MgYAuPb (space group F-43m), under biaxial strain of -1% in the (001) plane by DFT (PBE) (remark: doubtful) → strain energy per atom 0.372 meV atom⁻¹
In5AlP6 (space group Pm), under biaxial strain of +1% in the (001) plane by DFT (PBE) → cell parameter a 7.271 angstrom, lattice parameter b 4.200 angstrom, c-axis lattice parameter 10.13 angstrom, volumetric mass density 4.224 g/cm3, mean nearest-neighbour (NN) spacing 2.521 angstrom, shortest In nearest-neighbour distance 2.563 angstrom
RuCu9Al2 (space group P-3m1), at 2.5 GPa by MACE-MPA-0 (machine-learned potential) → V/N 12.3 A^3/atom
wurtzite-stannite Cu2CdGeS4 by GLLB-SC → calculated lowest direct band-gap energy E_dir 1.639 eV; vs lab value: band gap = 2.05 eV (orthorhombic)
SnBi2S2Te2 (space group I-4m2) by PET-MAD-S 1.6 (machine-learned potential) → V/N 29.8 A^3/atom
trigonal Te by PET-OMat-S (machine-learned potential) (remark: doubtful: it relaxed to a cell whose proportions differ from the given one's by over 8%) → wavenumber of the lowest-lying optical phonon at the Brillouin zone centre (negative if imaginary) 78.48 cm^-1
Pb2MgSSe2 (space group Immm), under biaxial strain of +2% in the (010) plane by DFT (PBEsol) → longest Se–X distance (X = first-shell neighbor) 3.206 angstrom, out-of-plane strain ε⊥ for the (010) orientation -0.516 %
HfTiS4 (space group P-3m1), +2.4% uniaxial strain along [0001], other dimensions held by PBE+D3(BJ) (remark: without LO-TO splitting) → highest Γ-point phonon frequency 357 cm^-1
CrMoN2 (space group P-3m1), at 4 GPa by DFT (PBE) (remark: doubtful) → V/N 9.0 A^3/atom
ordered Hf0.25Ti0.75O2 (space group C222), at 16 GPa by GW (G₀W₀@PBEsol) → calculated energy gap 3.77 eV
Sr5Fe2V3O14 (space group P-3m1) by PBE+U → net magnetization 0.38 μ_B/atom
V2CrMnO6 (space group P21/m) by DFT (r2SCAN) → net magnetization 1.10 μ_B/atom
Si2CO6 (space group C2), at 2 GPa by DFT-LDA → cell parameter a 7.410 angstrom, lattice parameter b 4.761 angstrom, c-axis lattice parameter 5.013 angstrom, volumetric mass density 3.083 g/cm3, mean nearest-neighbour (NN) spacing 1.477 angstrom, shortest C nearest-neighbour distance 1.375 angstrom
β-LiPb (space group Pm-3m), -3.6% uniaxial strain along [110] by DFT (PBEsol) → calculated energy gap 0.00 eV
FeCo7 (space group P4/mmm) by DFT (PBE) → cell parameter a 2.489 angstrom, c-axis lattice parameter 14.19 angstrom, volumetric mass density 8.851 g/cm3, mean nearest-neighbour (NN) spacing 2.472 angstrom, shortest Co nearest-neighbour distance 2.460 angstrom, longest Co–X distance (X = first-shell neighbor) 2.552 angstrom
FeI3 (space group P6_3/mcm) by DFT (r2SCAN) → DOS within ~0.2 eV of EF 0.565 states/eV per atom, spin polarisation near the Fermi level 23.81 %, largest atomic spin magnetic moment 3.569 μB
SiO2 (space group P6422), -2.4% biaxial strain in the (0001) plane by DFT (r2SCAN) → strain energy per atom 7.509 meV atom⁻¹, average in-plane stress (tensile positive) -3.657 GPa
WNbS4 (space group P-6m2), at 1.5 GPa by optB88-vdW → V/N 18.6 A^3/atom
InGaAlAs3 (space group P3m1), under biaxial strain of -3% in the (0001) plane by DFT (PBE) → V/N 24.4 A^3/atom
ordered Si0.125Ge0.875 (space group P3m1) by SCAN → calculated energy gap 0.24 eV
NbCl4 (space group C2/m), at 2 GPa by optB88-vdW → calculated lowest direct band-gap energy E_dir 0.964 eV
BaCo2AsPO8 (space group R3) by MACE-MPA-0 (machine-learned potential) → V/N 13.4 A^3/atom
GeSc2Se4, sheet by DFT-LDA → vacuum work function 5.37 eV
KBa3Ru2O9 (space group P6_3/mmc) by MACE-MPA-0 (machine-learned potential) → E_form -1.96 eV per atom
TiCoNiAl (space group P4mm) by DFT (r2SCAN) → DOS within ~0.2 eV of EF 0.452 states/eV per atom, mean magnitude of the group velocity on the Fermi surface 4.124 10⁵ m/s, spin polarisation near the Fermi level 39.94 %, largest atomic spin magnetic moment 1.251 μB
LiScCoH5 (space group P4/nmm) by hybrid DFT (HSE06) (remark: doubtful: the step to a band edge, which was taken from another method's bands, may not hold here) → calculated lowest direct band-gap energy E_dir 1.304 eV
ZnGePAs (space group R3m), under biaxial strain of +2% in the (0001) plane by DFT-LDA → calculated energy gap 0.00 eV
RuCo3Si4 (space group R3), under biaxial strain of -2% in the (0001) plane by DFT (PBE) → cell parameter a 6.254 angstrom, c-axis lattice parameter 8.000 angstrom, volumetric mass density 7.173 g/cm3, mean nearest-neighbour (NN) spacing 2.312 angstrom, shortest Co nearest-neighbour distance 2.303 angstrom, longest Co–X distance (X = first-shell neighbor) 2.858 angstrom
CoCl2, free-standing 2D crystal, uniaxial strain of +2% parallel to the shortest primitive vector by DFT (PBE) → mean nearest-neighbour (NN) spacing 2.427 angstrom, out-of-plane distance between the outermost atoms 2.637 angstrom, shortest Cl nearest-neighbour distance 2.427 angstrom, longest Cl–X distance (X = first-shell neighbor) 2.457 angstrom, lateral strain ε_lat (in-plane) -0.874 %
PtCo7Ge7Si (space group Cm), under biaxial strain of -2% in the (010) plane by DFT (PBEsol) → calculated energy gap 0.00 eV
FeCoO3 (space group R-3) by DFT (PBE) → V/N 9.4 A^3/atom
ordered K0.5Li0.5NbO3 (space group R3m), R3m ordering, 20% unlike pairs by SevenNet-l3i5 (machine-learned potential) → E_form -2.11 eV per atom